When the initial uptake of bis(cyclopentadienyl)dimethylhafnium with no inhibitor on clean Cu(111) vs. β-Si3N4(0001) bearing 6.0 OH/nm² and 6.0 NH/nm² (precursor at 10 Pa) is calculated with transition-state theory on optB88-vdW//r2SCAN+rVV10 (no better than guessing on published processes) (remark: r2SCAN+rVV10 missed its lab check on sticking probabilities; first steps on ideal surfaces, not a film's selectivity; the limits are for a further step that takes 1 s or no time; the slab has a lower form; this approach missed its lab check on selectivity; uptake on Cu(111) may be too high), the lower limit of log10 of the uptake rate on Cu(111) over that on hydroxylated Si3N4 (150 °C) is -8.3, the lower limit of log10 of the uptake rate on Cu(111) over that on hydroxylated Si3N4 (250 °C) is -6.5, the lower limit of log10 of the uptake rate on Cu(111) over that on hydroxylated Si3N4 (350 °C) is -5.2, the upper limit of log10 of the uptake rate on Cu(111) over that on hydroxylated Si3N4 (150 °C) is -4.4, the upper limit of log10 of the uptake rate on Cu(111) over that on hydroxylated Si3N4 (250 °C) is -3.6 and the upper limit of log10 of the uptake rate on Cu(111) over that on hydroxylated Si3N4 (350 °C) is -3.0. When the reaction Ru(tmm)(CO)3 → Ru(tmm)(CO)2* + CO* (Ru(tmm)(CO)3 = tricarbonyl(trimethylenemethane)ruthenium) at a full inhibitor layer of (dimethylamino)dimethyl(octyl)silane (bound by SiMe2(nOct)(NMe2) → SiC12H28N* + ½ H2; 1.3 per nm²) on Cu (111), bare (1.48 nm² cell) is calculated with r2SCAN+rVV10 (remark: the inhibitors move aside, over an unknown barrier), the Bader charge of the reacting Ru atom at the transition state is 0.70 e and the Bader charge of the reacting C atom at the transition state is 0.72 e. When TiBr4 adsorbed on a full inhibitor layer of (dimethylamino)trimethylsilane (bound by SiMe3(NMe2) + H* → SiC3H9* + C2H7N; 2.8 per nm²) on amorphous SiO2 with 4.1 OH/nm² (1.45 nm² cell, gas at 10 Pa) is calculated with transition-state theory on r2SCAN+rVV10 (remark: not checked against measurements; one patch of a glass that a learned potential made; the slab has a lower form; with estimated vibrations), the log10 of the equilibrium fractional coverage by the intact molecule, ignoring reactions (400 °C) is -10.3. We ran r2SCAN+rVV10 on the reaction Hf(NMe2)4 → C8H23HfN4* + H* (by C-H scission; Hf(NMe2)4 = tetrakis(dimethylamido)hafnium) on bare Ir(111) (1.02 nm² cell) (remark: crowded by its periodic images) and found that its Bader charge of the reacting Ir atom at the transition state is 0.01 e, its Bader charge of the reacting C atom at the transition state is 0.26 e and its Bader charge of the reacting H atom at the transition state is 0.04 e. When the reaction C8H17S* → C8H16 + SH* at a full inhibitor layer of 1-octanethiol (bound by OctSH → C8H17S* + ½ H2; 6.1 per nm²) on W (110), bare (1.48 nm² cell) is calculated with rev-vdW-DF2//r2SCAN+rVV10 (remark: r2SCAN+rVV10 missed its lab check on layers' densities and losses; a higher saddle may lie on the way; the saddle may be that of another motion), the activation barrier is 2.08 eV. When the reaction AlHMe2 → C2H6Al* + H* (by C-H scission, on the surface's metal atoms; AlHMe2 = hydridodimethylaluminium) at a full inhibitor layer of aniline (bound by aniline → C6H6N* + ½ H2; 4.5 per nm²), less one molecule per cell, on clean TiN(100) (1.78 nm² cell, gas at 10 Pa) is calculated with transition-state theory on optB88-vdW//r2SCAN+rVV10 (remark: not checked against measurements; with estimated vibrations), the log10 of the rate constant of the reaction from the adsorbed state in s⁻¹ (250 °C) is -9.0. We ran r2SCAN+rVV10 on tricarbonyl(trimethylenemethane)ruthenium adsorbed on a full inhibitor layer of butylsilane (bound by SiH3(nBu) → SiC4H10* + H2; 6.3 per nm²) on Ru (0001), bare (1.57 nm² cell) (remark: the reference layer relaxed to a lower form) and found that its shortest distance from the molecule's O to an inhibitor's H is 2.62 Å, its height of the precursor's Ru above the undisturbed layer's top heavy atom is 3.8 Å and its net Bader charge of the adsorbed molecule is -0.01 e. When H2 adsorbed on β-Si3N4(0001) with 6.0 OH and 6.0 NH per nm², carrying the product of O-H* + Mo(NtBu)2(NMe2)2 → O-Mo(NtBu)2(NMe2)* + HNMe2 (1.50 nm² cell) is calculated with transition-state theory on optB88-vdW//r2SCAN+rVV10 (remark: not checked against measurements; the precursor's own reaction is doubtful; the slab has a lower form), the log10 of the rate constant of molecular desorption in s⁻¹ (150 °C) is 12.6, the log10 of the rate constant of molecular desorption in s⁻¹ (250 °C) is 12.7, the log10 of the rate constant of molecular desorption in s⁻¹ (350 °C) is 12.7 and the log10 of the rate constant of molecular desorption in s⁻¹ (450 °C) is 12.7. We ran transition-state theory on rev-vdW-DF2//r2SCAN+rVV10 on the reaction O-H* + SiMe3(NMe2) → O-SiMe3* + HNMe2 (SiMe3(NMe2) = (dimethylamino)trimethylsilane) on amorphous Ta2O5 with 4.7 OH/nm² (1.27 nm² cell, gas at 10 Pa) (remark: this method missed its lab check on sticking probabilities; a lower path may exist; one patch of a glass that a learned potential made; the slab has a lower form) and found that its log10 of the net rate per site in s⁻¹, ignoring competing reactions (150 °C) is 2.7, its log10 of the net rate per site in s⁻¹, ignoring competing reactions (250 °C) is 1.6, its log10 of the net rate per site in s⁻¹, ignoring competing reactions (350 °C) is 0.8 and its log10 of the net rate per site in s⁻¹, ignoring competing reactions (450 °C) is 0.3. We ran rev-vdW-DF2//r2SCAN+rVV10 on HfCl4 adsorbed on a full inhibitor layer of 1,2,4-triazole (bound by triazole + OH* → C2H2N3* + H2O; 4.2 per nm²), less one molecule per cell, on amorphous HfO2 with 6.7 OH per nm² (1.19 nm² cell) (remark: not checked against measurements; one patch of a glass that a learned potential made; the adsorbed precursor has a lower state, perhaps behind a barrier) and found that its molecular adsorption energy (negative if bound) is -1.25 eV. We ran transition-state theory on rev-vdW-DF2//r2SCAN+rVV10 on MoF6 adsorbed on 2×1 reconstruction of the Si0.5Ge0.5 (100) surface terminated with one hydrogen per dimerized atom (1.22 nm² cell, gas at 10 Pa) (remark: not checked against measurements; an electron probably moves on adsorption; one random arrangement of the alloy) and found that its log10 of the equilibrium fractional coverage by the intact molecule, ignoring reactions (250 °C) is -5.9. We ran transition-state theory on rev-vdW-DF2//r2SCAN+rVV10 on the reaction [C6H6N]* + Hf(NMe2)4 → NMe2* + [C6H6N]Hf(NMe2)3 (Hf(NMe2)4 = tetrakis(dimethylamido)hafnium) at a full inhibitor layer of aniline (bound by aniline → C6H6N* + ½ H2; 3.9 per nm²) on Mo(110), with half a layer of O in threefold hollows (2×1) (1.82 nm² cell, gas at 10 Pa) (remark: not checked against measurements; from a constrained structure, not a true saddle; the final products' energy is unknown; with estimated vibrations) and found that its log10 of the net rate per site in s⁻¹, ignoring competing reactions (150 °C) is -46.9, its log10 of the net rate per site in s⁻¹, ignoring competing reactions (250 °C) is -39.4 and its log10 of the net rate per site in s⁻¹, ignoring competing reactions (350 °C) is -34.2. We ran HSE06-D3(BJ)//r2SCAN+rVV10 on tricarbonyl(trimethylenemethane)ruthenium adsorbed on a full inhibitor layer of butanethiol (bound by BuSH + OH* → C4H9S* + H2O; 5.7 per nm²), less one molecule per cell, on wz-CoO(0001) with 5.7 bridging OH nm⁻², as a model of the native oxide on cobalt (1.40 nm² cell) (remark: not checked against measurements) and found that its molecular adsorption energy (negative if bound) is -0.46 eV. When the reaction Mo(CO)6 → MoC6O6* (in which the surface's O-H bond parts) on (0001)-oriented wurtzite ZnO with a hydroxyl-terminated surface carrying 5.6 bridged OH groups/nm² (1.08 nm² cell, gas at 10 Pa) is calculated with transition-state theory on HSE06-D3(BJ)//r2SCAN+rVV10 (remark: r2SCAN+rVV10 missed its lab check on sticking probabilities; the polar slab has an unscreened field), the Arrhenius activation energy of the reaction from the adsorbed state (250 °C) is 0.28 eV, the log10 of the rate constant of the reaction from the adsorbed state in s⁻¹ (250 °C) is 9.3, the log10 of the reverse rate constant in s⁻¹ (250 °C) is 1.6 and the log10 of the forward rate per site in s⁻¹, ignoring the reverse reaction (250 °C) is 1.4. We ran rev-vdW-DF2//r2SCAN+rVV10 on H2 adsorbed on amorphous MoO3 with 4.1 OH per nm² (a model of molybdenum's native oxide), carrying the product of O-H* + Ru(tmm)(CO)3 → O-Ru(CO)3(tmm·H)* (1.46 nm² cell) (remark: not checked against measurements; one patch of a glass that a learned potential made) and found that its molecular adsorption energy (negative if bound) is -0.22 eV. We ran transition-state theory on HSE06-D3(BJ)//r2SCAN+rVV10 on (cyclopentadienyl)tris(dimethylamido)hafnium adsorbed on amorphous InGaZnO4 with 6.9 OH/nm² (1.16 nm² cell) (remark: not checked against measurements; one patch of a glass that a learned potential made; the slab has a lower form) and found that its Arrhenius activation energy of molecular desorption (250 °C) is 2.36 eV, its log10 of the rate constant of molecular desorption in s⁻¹ (150 °C) is -5.3, its log10 of the rate constant of molecular desorption in s⁻¹ (250 °C) is 0.1, its log10 of the rate constant of molecular desorption in s⁻¹ (350 °C) is 3.7 and its log10 of the rate constant of molecular desorption in s⁻¹ (450 °C) is 6.3.